According to DFT-r2SCAN, GdPt2Si2 in #129 has a maximum local moment m_max of 7.09 μ_B, a μ0M of 0.00 T, a magnitude of the spin polarisation P at the Fermi energy of 0.0 % and a magnetic energy difference ΔE = E_other − EFM (lowest-energy other order) of -2 meV per magnetic atom.